First-principles data

With ωB97M-V/SMD//B3LYP-D4 with no outer waters, we obtain for aqueous [TeO2F(OH)3]²⁻ (octahedral, singlet) an intrinsic atomic orbital (IAO) charge of the Te atom of 2.78 e, an IAO atomic charge of the fluorine ligand of -0.70 e, a mean IAO charge per oxido ligand of -1.19 e, a mean IAO partial charge on the OH ligands of -0.57 e and a net atomic charge of the most positive H from IAO population analysis of 0.393 e. Calculations on the reaction Ru(tmm)(CO)3 → Ru(tmm)(CO)2* + CO (Ru(tmm)(CO)3 = tricarbonyl(trimethylenemethane)ruthenium) at a full inhibitor layer of methanesulfonic acid (bound by MeSO3H + OH* → CH3SO3* + H2O; 0.7 per nm²) on methylated a-SiO<sub>2</sub> slab modeling SiOCH, bearing 2.8 Si-CH<sub>3</sub> groups and 1.4 OH groups per nm² (1.45 nm² supercell, gas pressure 10 Pa) with transition-state theory on rev-vdW-DF2//r2SCAN+rVV10 (remark: not checked against measurements; one patch of a glass that a learned potential made; the slab may have a lower form; with estimated vibrations) yield an Arrhenius activation energy of the surface reaction starting from the adsorbed state at 250 °C of 1.82 eV, a log10[k(250 °C)/s⁻¹] for the adsorbed precursor state reacting of -4.5, a decadic logarithm of the reverse reaction rate constant, k in s⁻¹, at 250 °C of 11.0, a −k<sub>B</sub> d ln k<sub>des</sub>/d(1/T) of the gaseous product at 250 °C of 0.16 eV, a log10 k<sub>des</sub> (k<sub>des</sub> in s⁻¹) for the gaseous product at 250 °C of 12.4 and a log10 of the reaction probability per surface collision at 250 °C of -19.2. Calculations on ZrO<sub>2</sub> (Pca2₁) doped with Ge at 9.38% of the cation sublattice (zero stress, one Zr<sub>29</sub>Ge<sub>3</sub>O<sub>64</sub> special quasirandom structure (SQS)) with r2SCAN+rVV10 (remark: the polar phase is strongly distorted) yield a ⟨ε^S⟩, static relative permittivity of 31.7, a κ along the long axis a (static, fixed strain) of 20.2, a static dielectric constant along b at fixed strain of 33.4 and an ε<sub>cc</sub>(0) at fixed strain, c being the polar axis of 41.6. With r2SCAN+rVV10, we obtain for H<sub>2</sub>O adsorbed on hydroxylated monoclinic HfO<sub>2</sub>(001) with 7.6 × 10¹⁴ bridging OH per cm² (molecular adsorption, coverage 0.95 nm⁻²) (remark: not checked against measurements) an adsorption energy, defined as E(adsorbate/surface) − E(surface) − E(free adsorbate) of -1.01 eV.